{"formula": "N vacancy near the interface of Si3N4 deposited on the polar faces of Al0.25Ga0.75N", "case": "3.7 Å inside the a-Si3N4 layer, measured from interface 2 with the N-face (000-1) of Al0.25Ga0.75N, site bonded to 3 Si atoms", "xc": "TASK", "remark": "one site in one model; a metastable level in HSE06; includes a wider rearrangement of the stack; the defect moves or rebonds away from this site; not converged with the cell's size; the same calculation in HSE06 missed its lab check", "E(+3/+2) − EV, with EV of Al0.25Ga0.75N [eV]": 2.08}
{"formula": "a Ga dangling bond (backed by three N) with added Cl near the interface of Al2O3 on Al0.25Ga0.75N(0001)", "case": "0.8 Å into the Al0.25Ga0.75N from interface 1, the Ga face, (0001), of Al0.25Ga0.75N against Al2O3", "xc": "HISS", "remark": "one site in one model; a lower structure may be missing; the passivant also bonds to other atoms; the same calculation in HSE06 missed its lab check", "E(+2/0) − EV, with EV of Al0.25Ga0.75N [eV]": 0.47}